Calculations on Ba2Ga2Ge in C2/m with r2SCAN meta-GGA yield a shear elastic modulus of 21.3 GPa, a tensile modulus of 52.9 GPa, a ν of 0.24, a crystallographic density Dx of 5.22 g/cm³, a bulk modulus −V(∂P/∂V) of 33.2 GPa and a universal anisotropy index A^U of 1.6.
With r2SCAN meta-GGA, we obtain for Sr3SeO6 in P21/c a shear elastic modulus of 51.6 GPa, a tensile modulus of 135 GPa, a ν of 0.31, a crystallographic density Dx of 5.25 g/cm³, a bulk modulus −V(∂P/∂V) of 119 GPa and a universal anisotropy index A^U of 0.97.
With r2SCAN meta-GGA, we obtain for CaLaMg4 in F-43m a shear elastic modulus of 22.4 GPa, a tensile modulus of 55.3 GPa, a ν of 0.23, a crystallographic density Dx of 2.70 g/cm³, a bulk modulus −V(∂P/∂V) of 34.5 GPa and a universal anisotropy index A^U of 0.38.
Calculations on Ca2IrPtSn4 in Amm2 with r2SCAN meta-GGA yield a shear elastic modulus of 37.8 GPa, a tensile modulus of 97.4 GPa, a ν of 0.29, a crystallographic density Dx of 8.65 g/cm³, a bulk modulus −V(∂P/∂V) of 73.7 GPa and a universal anisotropy index A^U of 0.99.
With r2SCAN+rVV10, we obtain for Y2AuSb4 in P-4m2 a shear elastic modulus of 31.9 GPa, a tensile modulus of 83.7 GPa, a ν of 0.31, a crystallographic density Dx of 7.80 g/cm³, a bulk modulus −V(∂P/∂V) of 74.2 GPa and a universal anisotropy index A^U of 0.24.
Calculations on NdNi4Cd in F-43m with r2SCAN meta-GGA yield a shear elastic modulus of 57.5 GPa, a tensile modulus of 151 GPa, a ν of 0.31, a crystallographic density Dx of 9.26 g/cm³, a bulk modulus −V(∂P/∂V) of 136 GPa and a universal anisotropy index A^U of 0.11.
Calculations on Sr2Rh3As2 in C2/m with r2SCAN meta-GGA yield a shear elastic modulus of 28.4 GPa, a tensile modulus of 76.1 GPa, a ν of 0.34, a crystallographic density Dx of 7.22 g/cm³, a bulk modulus −V(∂P/∂V) of 77.9 GPa and a universal anisotropy index A^U of 1.0.
Calculations on Ti6IrSe2 in P-62m with r2SCAN meta-GGA yield a shear elastic modulus of 72.3 GPa, a tensile modulus of 187 GPa, a ν of 0.29, a crystallographic density Dx of 7.28 g/cm³, a bulk modulus −V(∂P/∂V) of 148 GPa and a universal anisotropy index A^U of 0.08.
With r2SCAN meta-GGA, we obtain for CrMn2CuN in P-4m2 a shear elastic modulus of 82.6 GPa, a tensile modulus of 204 GPa, a ν of 0.24, a crystallographic density Dx of 6.56 g/cm³, a bulk modulus −V(∂P/∂V) of 129 GPa and a universal anisotropy index A^U of 0.16.
Calculations on Sr2AgZn3 in Cm with r2SCAN meta-GGA yield a shear elastic modulus of 16.0 GPa, a tensile modulus of 42.6 GPa, a ν of 0.33, a crystallographic density Dx of 5.56 g/cm³, a bulk modulus −V(∂P/∂V) of 40.7 GPa and a universal anisotropy index A^U of 0.72.
With r2SCAN meta-GGA, we obtain for BaPtTeO6 in P312 a shear elastic modulus of 40.6 GPa, a tensile modulus of 108 GPa, a ν of 0.33, a crystallographic density Dx of 6.62 g/cm³, a bulk modulus −V(∂P/∂V) of 97.3 GPa and a universal anisotropy index A^U of 0.86.
With r2SCAN meta-GGA, we obtain for DyPtIn in P-62m a shear elastic modulus of 34.9 GPa, a tensile modulus of 94.8 GPa, a ν of 0.36, a crystallographic density Dx of 12.2 g/cm³, a bulk modulus −V(∂P/∂V) of 110 GPa and a universal anisotropy index A^U of 0.83.
With r2SCAN+rVV10, we obtain for BaCaMgSb2 in Cmc21 a shear elastic modulus of 25.3 GPa, a tensile modulus of 62.0 GPa, a ν of 0.23, a crystallographic density Dx of 4.47 g/cm³, a bulk modulus −V(∂P/∂V) of 36.8 GPa and a universal anisotropy index A^U of 0.44.
Calculations on C9H9Br3 in P-1 with r2SCAN+rVV10 yield a shear elastic modulus of 5.5 GPa, a tensile modulus of 14.3 GPa, a ν of 0.31, a crystallographic density Dx of 2.45 g/cm³, a bulk modulus −V(∂P/∂V) of 12.2 GPa and a universal anisotropy index A^U of 8.0.
With r2SCAN meta-GGA, we obtain for Sc3Rh2Al in P4/mmm a shear elastic modulus of 48.7 GPa, a tensile modulus of 128 GPa, a ν of 0.32, a crystallographic density Dx of 5.82 g/cm³, a bulk modulus −V(∂P/∂V) of 116 GPa and a universal anisotropy index A^U of 0.71.
With r2SCAN meta-GGA, we obtain for Sr4HfO6 in R-3c a shear elastic modulus of 51.9 GPa, a tensile modulus of 132 GPa, a ν of 0.27, a crystallographic density Dx of 6.02 g/cm³, a bulk modulus −V(∂P/∂V) of 95.2 GPa and a universal anisotropy index A^U of 0.48.
With r2SCAN meta-GGA, we obtain for Ta3BC2 in I4/mmm a shear elastic modulus of 220 GPa, a tensile modulus of 534 GPa, a ν of 0.22, a crystallographic density Dx of 14 g/cm³, a bulk modulus −V(∂P/∂V) of 314 GPa and a universal anisotropy index A^U of 0.17.
With r2SCAN+rVV10, we obtain for C14H20CoCuN4O12 in P-1 a shear elastic modulus of 7.4 GPa, a tensile modulus of 20.1 GPa, a ν of 0.36, a crystallographic density Dx of 2.01 g/cm³, a bulk modulus −V(∂P/∂V) of 21.7 GPa and a universal anisotropy index A^U of 4.7.
With r2SCAN+rVV10, we obtain for CuScTe2 in P2/m a shear elastic modulus of 27.1 GPa, a tensile modulus of 69.5 GPa, a ν of 0.28, a crystallographic density Dx of 5.98 g/cm³, a bulk modulus −V(∂P/∂V) of 52.4 GPa and a universal anisotropy index A^U of 0.44.
With r2SCAN+rVV10, we obtain for C12H32O22Yb2 in P-1 a shear elastic modulus of 10.8 GPa, a tensile modulus of 28.3 GPa, a ν of 0.31, a crystallographic density Dx of 2.53 g/cm³, a bulk modulus −V(∂P/∂V) of 23.3 GPa and a universal anisotropy index A^U of 2.1.
Calculations on YRh4B4 in P4_2/nmc with r2SCAN meta-GGA yield a shear elastic modulus of 101 GPa, a tensile modulus of 267 GPa, a ν of 0.32, a crystallographic density Dx of 8.64 g/cm³, a bulk modulus −V(∂P/∂V) of 243 GPa and a universal anisotropy index A^U of 0.43.
Calculations on Fe2Co3Al in Cmmm with r2SCAN meta-GGA yield a shear elastic modulus of 122 GPa, a tensile modulus of 306 GPa, a ν of 0.25, a crystallographic density Dx of 7.64 g/cm³, a bulk modulus −V(∂P/∂V) of 205 GPa and a universal anisotropy index A^U of 0.50.
Calculations on ZrMoB3 in Cmcm with r2SCAN meta-GGA yield a shear elastic modulus of 218 GPa, a tensile modulus of 518 GPa, a ν of 0.19, a crystallographic density Dx of 7.11 g/cm³, a bulk modulus −V(∂P/∂V) of 274 GPa and a universal anisotropy index A^U of 0.19.
With r2SCAN meta-GGA, we obtain for ordered ZnGa0.5Al0.5 in C2/m a shear elastic modulus of 20.2 GPa, a tensile modulus of 56.1 GPa, a ν of 0.39, a crystallographic density Dx of 6.10 g/cm³, a bulk modulus −V(∂P/∂V) of 81.6 GPa and a universal anisotropy index A^U of 6.8.